{"formula": "Np5Ge4", "sg": "No. 193", "xc": "r2SCAN", "E_form [eV atom⁻¹]": -0.60}